Computed values

| compound | symmetry | case | theory | remark | result |
|---|---|---|---|---|---|
| orthorhombic SrCa<sub>2</sub>ZnN | Pmmm | Na substituting for Sr, 1-in-6 replacement | SOGGA | - | electronic density of states near the Fermi level (within about 0.4 eV) 0.687 states/eV per atom |
| tetragonal NiCu<sub>8</sub> | I4/mmm | (001) slab, d<sub>slab</sub> = 3.6 Å | AM05 | doubtful: it includes the strain energy of another functional's geometry | specific surface energy 2.29 J/m^2 |
| tetragonal Na<sub>2</sub>Fe<sub>2</sub>OSe<sub>2</sub> | I4/mmm | (100) slab, d<sub>slab</sub> = 4.0 Å | HSE12s | - | largest on-site spin moment 3.527 Bohr magnetons |
| tetragonal Ir<sub>3</sub>Si | I4/mcm | Bi substituting for Si, 1-in-8 replacement | MACE-MPA-0 (machine-learned potential) | - | substitution energy 3.77 eV |
| La6RhCo2 | P-31m | (11-20) surface, 7.0 Å film | r2SCAN | - | specific surface energy 0.84 J/m^2 |
| monoclinic ScNbO<sub>4</sub> | C2/c | (110) slab, d<sub>slab</sub> = 9.0 Å | r²SCAN+D3(BJ) | - | VBM depth below vacuum 6.30 eV |
| orthorhombic Ti<sub>2</sub>Cu<sub>3</sub>Al | Cmmm | (010) slab, d<sub>slab</sub> = 12.7 Å | EAM (force field) | - | specific surface energy 1.59 J/m^2 |
| PdZrWSe<sub>6</sub> | - | neutral W on the Se site (site 6 of 6) in a sheet, 27 atoms/cell | r²SCAN+SOC | - | electronic density of states near the Fermi level (within about 0.4 eV) 0.293 states/eV per atom |